Task: estimate the r²SCAN molecular dynamics result for one impact of a neutral 25 eV H atom on clean Mo(110) (incidence ⊥ surface, top-layer Mo 0.87 Å off the incident axis, another Mo 0.84 Å off it at depth 2.1 Å, slab T = 0 K, depth from the top host atom (+ below, − above)) (remark: one trajectory, not a mean; leaves out the loss to the electrons, which may be larger).
Answer: increase in potential energy at t = 5.6 fs -1.08 eV, increase in potential energy at t = 6.5 fs -0.51 eV, increase in potential energy at t = 17.6 fs 22.12 eV, increase in potential energy at t = 30.5 fs 7.32 eV, increase in potential energy at t = 43.9 fs 4.73 eV and increase in potential energy at t = 56 fs -0.39 eV